First-principles data

Task: estimate the DFT-PBEsol result for Hf₃TaTi₄ (No. 123).
Answer: calculated density 10.15 g/cc, mean nearest-neighbour (NN) spacing 2.826 Å, a 3.461 Å, lattice constant c 12.40 Å and mean first-shell distance ⟨R⟩ for the Ti site 3.010 Å

Q: What does HSE06+D3 give for C₆H₂B₂Cl₂Te₄ (No. 2) (under 2 GPa)?
A: The calculated density is 3.748 g/cc, the mean nearest-neighbour (NN) spacing is 1.573 Å and the average of the 2 shortest interatomic distances from the Te site is 2.103 Å.

Q: What does DFT-PBEsol give for RhCu₇ (No. 10)?
A: The calculated density is 9.707 g/cc, the mean nearest-neighbour (NN) spacing is 2.521 Å, the a is 4.392 Å, the lattice parameter b is 2.567 Å, the lattice constant c is 8.464 Å and the conventional unit cell angle β is 100.9 degrees.

Q: What does r2SCAN+D3(BJ) give for Ti₄Se₆TeS (No. 1)?
A: The calculated density is 5.130 g/cc, the mean nearest-neighbour (NN) spacing is 2.502 Å, the a is 7.062 Å, the lattice parameter b is 7.080 Å, the lattice constant c is 7.082 Å and the average of the 8 shortest interatomic distances from the Ti site is 2.790 Å.

Q: What does DFT (r2SCAN) give for AlNi (No. 12)?
A: The calculated density is 5.639 g/cc, the mean nearest-neighbour (NN) spacing is 2.396 Å, the a is 11.51 Å, the lattice parameter b is 3.948 Å, the lattice constant c is 6.587 Å and the conventional unit cell angle β is 122.6 degrees.
As measured, AlNi (Pm-3m) has a density of 5.9 g/cm³ (298 K).

Q: What does DFT (r2SCAN) give for TiGeO₄ (No. 113)?
A: The calculated density is 5.152 g/cc, the mean nearest-neighbour (NN) spacing is 1.903 Å, the a is 4.496 Å, the lattice constant c is 5.884 Å and the average of the 6 shortest interatomic distances from the Ti site is 1.958 Å.

Task: estimate the DFT (r2SCAN) result for CaCdAl4Ge2 (R-3m).
Answer: calculated density 3.970 g/cc, mean nearest-neighbour (NN) spacing 2.654 Å, a 4.272 Å, lattice constant c 32.22 Å and average of the 8 shortest interatomic distances from the Cd site 2.666 Å

Task: estimate the DFT (r2SCAN) result for Y₃Ni₂AuAl₃ (No. 189).
Answer: calculated density 6.417 g/cc, mean nearest-neighbour (NN) spacing 2.745 Å, a 7.066 Å, lattice constant c 3.962 Å and average of the 6 shortest interatomic distances from the Au site 2.656 Å

Task: estimate the DFT (r2SCAN) result for Cu₂InGaTe₄ (No. 38).
Answer: calculated density 5.911 g/cc and mean nearest-neighbour (NN) spacing 2.614 Å

Task: estimate the DFT (r2SCAN) result for Mg₂CuF₈ (No. 12).
Answer: calculated density 3.685 g/cc, mean nearest-neighbour (NN) spacing 1.884 Å, a 8.887 Å, lattice parameter b 6.592 Å, lattice constant c 4.075 Å and conventional unit cell angle β 94.21 degrees

Q: What does DFT (r2SCAN) give for Hf₅Ag₃ (No. 123)?
A: The calculated density is 12.57 g/cc, the mean nearest-neighbour (NN) spacing is 2.993 Å, the a is 3.162 Å, the lattice constant c is 16.07 Å and the average of the 8 shortest interatomic distances from the Ag site is 2.995 Å.

Q: What does DFT (r2SCAN) give for Sc2TlSe (R3m)?
A: The calculated density is 6.796 g/cc, the mean nearest-neighbour (NN) spacing is 2.776 Å, the a is 3.679 Å, the lattice constant c is 23.34 Å and the average of the 6 shortest interatomic distances from the Tl site is 3.107 Å.